## Cs2KLaAs2 [Ibam]
DFT-r2SCAN results
net moment: 0.00 μB per atom

## ScRhS3 [R-3]
DFT-r2SCAN results
volume: 19.7 Å³ per atom

## Fe6O7 [R3]
r2SCAN+U results
energy of formation: -1.48 eV per atom

## RbKAuAs [Pbcm]
DFT-HSE06 results
computed least direct gap: 1.58 eV